Computed values

1. Bi₄Hg₂Ba [#65]: rMS-RPBEl (remark: doubtful: it includes the strain energy of another functional's geometry) E_f -0.29 eV atom⁻¹
2. Cu₄CaSb₁₂ [#204]: r2SCAN meta-GGA (remark: doubtful: it includes the strain energy of another functional's geometry) E_f -0.02 eV atom⁻¹
3. ordered ZrTe₁.₂₅S₀.₇₅ [#8]: rVV10 E_f -1.15 eV atom⁻¹
4. Pu₂SOF₂ [#23]: r2SCAN meta-GGA E_f -3.29 eV atom⁻¹
5. ZrY₂P₃ [#164]: AM05 (remark: doubtful: it includes the strain energy of another functional's geometry) E_f -1.61 eV atom⁻¹
6. HfCdF₆ [#148]: WC (remark: doubtful: it includes the strain energy of another functional's geometry) E_f -3.15 eV atom⁻¹
7. Ag₂KPCl₆ [#146]: DFT (PBEsol) E_f -0.79 eV atom⁻¹
8. C₁₀H₁₀O₄Se₂ [#2]: rVV10 E_f -0.36 eV atom⁻¹